Calculated properties

Sc2HfAs2Te (space group P63/mmc) | r2SCAN | volumetric mass density: 7.00 g/cm³ | cohesive energy (E_coh): 5.16 eV/atom | density of states at the Fermi level: 0.28 per eV per atom
Nb2In7C (space group R-3m) | r2SCAN | volumetric mass density: 7.62 g/cm³ | density of states at the Fermi level: 0.375 per eV per atom